Computed values

When YWN3 (Cmcm, #63) is calculated with r2SCAN meta-GGA, the effective mass of electrons along the crystallographic a axis is 0.40 m0 and the electron mass parallel to the c-axis is 0.65 m0.
We ran r2SCAN shifted to the HSE06 gap on Li2HgAlF8 (Cmmm, #65) and found that its a-axis refractive index at 589 nm is 1.13, its refractive index at 589 nm for light polarized along b is 1.91 and its refractive index along the c axis at 589 nm is 1.55.